* rhombohedral Ru3PtAl4 (space group No. 166): PBEsol E_form -0.81 eV/atom
* monoclinic NbWS3Se (space group No. 6), point defect v_Nb^0, 36-atom supercell, referenced to the pure elements: rVV10 defect formation enthalpy ΔHf 5.92 eV
* Cd2OS (space group Cm), (010) surface, 3.9 Å film: r2SCAN electron affinity (EA) 4.03 eV
* TaNiPdAu (space group F222): HSE12s Debye temperature (elastic) 266.1 K
* TaNbWSi6 (space group Fmm2), (110) surface, 8.0 Å film: mBEEF calculated band gap 0.00 eV
* beta-Li3TaO4 (space group C2/c), Se substituting for O (site 4 of 4), 1 in 16: LDA (remark: doubtful: it includes the strain energy of another functional's geometry) energy of substitution 5.38 eV
* orthorhombic Hf2CuSi4(001) surface (space group No. 63), 9.1 Å thick film: HISS (remark: doubtful: it includes the strain energy of another functional's geometry) γ_surf 2.05 J/m^2
* B3As2Sb (space group I-4m2), S substituting for As, 1 in 10: SCAN calculated largest energy gap near the Fermi level 0.932 eV, calculated E_LUMO − E_HOMO 0.000 eV
* Co2HfSi2 (space group I4/mmm), Bi substituting for Hf, 1 in 5: PBEsol electronic DOS in a window of about ±0.4 eV centered on the Fermi energy 0.578 states/eV per atom
* tetragonal HfZr4Ag (space group No. 123), point defect v_Zr^0 (next to 4 Ag and 8 Zr), 24 atoms/cell: TM electronic DOS in a window of about ±0.4 eV centered on the Fermi energy 1.194 states/eV per atom
* tetragonal Co3CuAl4 (space group No. 123), point defect Cu_Al^0 (8-fold site), 32-atom supercell, referenced to the pure elements: PET-OMat-S (machine-learned potential) defect formation enthalpy ΔHf 1.64 eV
* orthorhombic Hf5Zn (space group No. 65): HSE06 calculated band gap 0.00 eV
* orthorhombic Zn3Ga2Si3N8 (space group No. 35), point defect v_N^0 (next to 1 Ga and 3 Si), 32-atom supercell, referenced to the pure elements: MACE-MPA-0+D3(BJ) (machine-learned potential) defect formation enthalpy ΔHf 4.24 eV
* LaMnTiGe2 (space group I-4m2): PBEsol cell length a 4.066 Å, unit-cell edge length c 11.35 Å, density 6.851 g/cm3, mean NN distance 2.661 Å, minimum distance between any two atoms 2.534 Å
* tetragonal ZrIn2(001) surface (space group No. 141), 6.8 Å thick film: HSE06 (remark: doubtful: it includes the strain energy of another functional's geometry) γ_surf 1.17 J/m^2
* orthorhombic BaPbTi2O6 (space group No. 38): PBEsol (remark: doubtful: it relaxed to a cell whose proportions differ from the given one's by over 8%) calculated largest energy gap near the Fermi level 1.767 eV, calculated E_LUMO − E_HOMO 1.767 eV